LaTiSnO6 (space group I-4) by PBEsol (remark: doubtful: the cell and its end members may not have kept one structure) -> ΔE<sub>mix</sub> vs. I-42m LaTi<sub>2</sub>O<sub>6</sub> and I-42m LaSn<sub>2</sub>O<sub>6</sub> 5.584 meV per atom